{"compound": "Ni₂TbP₂", "space_group": "I4/mmm", "method": "a learned potential, quasi-harmonic to first order, on a structure that the potential relaxed and DFT didn't", "mean linear thermal expansivity at 300 K calculated with a machine-learned force field (MLFF) [10⁻⁶/K]": 12.0, "average coefficient of linear thermal expansion between 300 and 1000 K from a machine-learned interatomic potential [10⁻⁶/K]": 12.9, "MLIP-predicted mode-averaged Gruneisen parameter at T = 300 K": 2.09, "thermal pressure coefficient αK_T at 300 K (MLIP) [MPa/K]": 5.59, "a-axis CTE at 300 K (MLIP) [10⁻⁶/K]": 13.3, "linear thermal expansivity parallel to b at T = 300 K (machine-learned force field) [10⁻⁶/K]": 13.3}
{"compound": "NbS₂ICl", "space_group": "P1̄", "system": "gap: HSE06, wavelength: 1550, thickness: 500", "method": "an independent-particle absorption spectrum (r²SCAN, shifted to HSE06's gap)", "calculated absorption onset offset E_onset − E_g [eV]": 0.51, "polarization anisotropy of the absorption onset [eV]": 0.52, "abs. coeff. (1550 nm) [per μm]": 0.00, "maximum theoretical power conversion efficiency (PCE) of a solar absorber layer 500 nm thick [%]": 9.7, "refractive index n (λ = 1550 nm)": 2.54, "birefringence at 1550 nm": 0.252}
{"compound": "beta-ZrSi", "space_group": "Cmcm", "method": "PBEsol", "ρ_el-ph (T = 300 K, lowest-resistivity direction) [μΩ·cm]": 10.86, "resistivity anisotropy ρ_max/ρ_min": 1.24, "Ziman resistivity ρ_e-ph at T = 77 K [μΩ·cm]": 1.19, "relative temperature coefficient of the electron-phonon resistivity, d(ln ρ)/dT, at 300 K [% per K]": 0.40, "electron momentum relaxation time at 300 K (Drude model) [fs]": 29.7, "ħω_p (PBEsol) [eV]": 3.65}
{"compound": "AlHg₂AgS₄", "space_group": "I4̄2m", "method": "r2SCAN", "heat of formation [eV/atom]": -0.55}